Calculated properties

Calculations on hexagonal ZrMg6Y (space group P-6m2) with r²SCAN yield a unscreened plasma energy of free electrons of 2.89 eV, a least unscreened plasma energy over polarisations of 2.72 eV, a lowest plasmon of 12.08 eV, a plasmonic quality −ε1/ε2 at 633 nm of 0.31, a sunlight absorbed by an opaque piece of 40 % and a daylight through a 10 nm film of 24 %.